Simulation summary

CaCoF4(001) surface (I4_1/a) (10.9 Å film) was studied in r2SCAN+rVV10, where its net spin moment equals 0.5 Bohr magnetons per atom.